- orthorhombic Ca<sub>2</sub>Si in Pnma, no. 62: DFT-HSE06 calculated lowest direct bandgap 0.68 eV; vs lab value: band gap 0.9 eV (298 K, from conductivity slope or optical absorption edge, not stated which)
- Li<sub>3</sub>LaAs<sub>2</sub> in P-3m1, no. 164: DFT-HSE06 calculated lowest direct bandgap 1.39 eV, calculated energy gap including spin-orbit interaction 0.79 eV